DFT results

- Li₃Cr₂(PO₄)₂F₂ (P1̄): r²SCAN+U magnetization M 0.41 μ_B/atom
- YScC (C2/m): r²SCAN+rVV10 magnetization M 0.10 μ_B/atom
- Sc₃Co₂In₃ (P6̄2m): DFT-r2SCAN magnetization M 0.00 μ_B/atom
- Zr₅FeBi₃ (P6̄2m): DFT-r2SCAN magnetization M 0.00 μ_B/atom
- Ta2Mn3Fe (P63/mmc): DFT-r2SCAN magnetization M 0.00 μ_B/atom
- NaSrZnF₆ (P312): DFT-r2SCAN magnetization M 0.11 μ_B/atom
- RaFeTeO₆ (P312): r²SCAN+U magnetization M 0.44 μ_B/atom
- Na4Y3NpS8 (R-3m): DFT-r2SCAN magnetization M 0.25 μ_B/atom
- ScMn₂CP (Cmcm): DFT-r2SCAN magnetization M 0.00 μ_B/atom
- MnFe6B2 (Immm): DFT-r2SCAN magnetization M 1.97 μ_B/atom
- Cr₇TiO₁₂ (P1): r²SCAN+U magnetization M 0.10 μ_B/atom
- Mg₃MnTa₃N₈ (R3̄m): DFT-r2SCAN magnetization M 0.00 μ_B/atom
- FeCoAs (P6̄2m): DFT-r2SCAN magnetization M 0.00 μ_B/atom
- Cs₃SrCr₂Br₉ (P3̄m1): r²SCAN+U+rVV10 magnetization M 0.53 μ_B/atom
- Fe2HfSnO6 (P1): r²SCAN+U magnetization M 0.00 μ_B/atom
- TiNi₄P₂ (P4₂/mnm): DFT-r2SCAN magnetization M 0.10 μ_B/atom
- Sc4Ir3Al (P4/mmm): DFT-r2SCAN magnetization M 0.02 μ_B/atom
- Cs₃Bi₂ (C2/c): r²SCAN+rVV10 magnetization M 0.20 μ_B/atom
- MgTi14O25 (C2/c): r²SCAN+U magnetization M 0.00 μ_B/atom
- RaAgAmSe3 (Cmcm): r²SCAN+rVV10 magnetization M 1.00 μ_B/atom
- K₂CrPu₂Se₆ (C2/m): r²SCAN+rVV10 magnetization M 1.09 μ_B/atom
- EuPaI₆ (C2/c): r²SCAN+rVV10 magnetization M 1.00 μ_B/atom
- Ag₂CoTi₂S₆ (C2/m): DFT-r2SCAN magnetization M 0.00 μ_B/atom
- C₁₃H₁₅CuN₃O₆S (P1̄): r²SCAN+rVV10 magnetization M 0.03 μ_B/atom